Compound; Symmetry; Functional; Result
orthorhombic Mg2ZnSnF8; Cmmm; r²SCAN shifted to the HSE06 gap; "refractive index at long wavelengths 1.60; electronic permittivity 2.55; refractive index at 589 nm 1.62; birefringence at long wavelengths 0.028; birefringence at 589 nm 0.029; Abbe number 29"
Na2LaScTe4; P2/m; r²SCAN+rVV10; "computed least direct gap 1.30 eV; computed band gap with spin-orbit coupling 1.06 eV"
orthorhombic Cs2PdRh2S4; Fmmm; r²SCAN+rVV10; computed least direct gap 0.25 eV
tetragonal Sc5Pt4In; P4/mmm; r2SCAN meta-GGA; "wavelength (dip in reflectance) 440 nm; reflectance (dip in reflectance) 28 %"
YAu6In; C2/m; r2SCAN meta-GGA; "mean Bader charge (Y) 1.85 e; mean Bader charge (Au) -0.45 e; mean Bader charge (In) 0.87 e"
orthorhombic EuCr2B6; Immm; r2SCAN meta-GGA; computed band gap 0.00 eV
triclinic CaCo3V4O12; P1; r²SCAN+U; "elastic constant (C11) 363 GPa; elastic constant (C12) 143 GPa; elastic constant (C13) 144 GPa; elastic constant (C22) 345 GPa; elastic constant (C23) 138 GPa; elastic constant (C33) 347 GPa"
tetragonal Ca2Pt3AlSi4; P-4m2; r2SCAN meta-GGA; energy of formation -0.91 eV per atom